According to MACE-MPA-0 (machine-learned potential), Co5WTi5Ta (space group Imm2) has a shear sound speed (polycrystalline) of 2.466 km s⁻¹ and a θ_D^el of 344.0 K.
According to PBEsol+DMFT, the (010) face of AuV (space group P21/m) (4.1-Å-thick slab) has a largest long-lived d-shell local moment in the paramagnetic state of 0.214 μB, a largest instantaneous d-shell magnetic moment of 1.911 μB and a quasi-particle mass in units of the bare band mass of 1.249.
At the GAM level, the (110) face of GaSc3O (space group Cmcm) (9.5-Å-thick slab) (remark: doubtful: it includes the strain energy of another functional's geometry) shows a γ_surf of 1.62 J/m2.
According to r2SCAN, the (010) face of gallium tantalate (space group Pnc2) (11.6-Å-thick slab) has a γ_surf of 2.04 J/m2.
At the HSE06 level, MnMoNbTa (space group P4mm) shows a DOS within ~0.2 eV of E_F of 0.643 states/eV per atom and a mean Fermi velocity ⟨v_F⟩ of 5.038 10⁵ m/s.
At the r2SCAN level, the (001) surface of MgZrRh (space group Pnma) (4.1 Å film) shows a DOS within ~0.2 eV of E_F of 0.812 states/eV per atom.
According to r2SCAN, the (11-20) face of CuGeAsSe (space group R3m) (3.9-Å-thick slab) has a γ_surf of 0.44 J/m2.
At the TASK level, a neutral S vacancy in NiTeS2 (space group R-3m) (simulation box of 28 atoms) shows a DOS within ~0.4 eV of E_F of 0.525 states/eV per atom.
According to HSE06, neutral Mo on the W site in MoWC (space group P-3m1) (simulation box of 24 atoms) has a DOS within ~0.4 eV of E_F of 0.398 states/eV per atom.
According to PBEsol, the (100) face of Al3CuRu2 (space group P4/nmm) (8.5-Å-thick slab) has a γ_surf of 2.02 J/m2.
When SrTiO3 (Pm-3m) is measured, the band gap is 3.2 eV (bulk). At the B3PW91 level, cubic strontium titanate shows a computed maximum bandgap in the neighbourhood of the Fermi energy of 3.602 eV and a computed gap between the highest occupied and lowest unoccupied levels of 3.602 eV.
According to rev-vdW-DF2, neutral Mo on the Zr site in MoNbZr (space group Imma) (36-atom simulation cell, with respect to the elemental phases) (remark: doubtful: it includes the strain energy of another functional's geometry) has a formation enthalpy of 1.16 eV.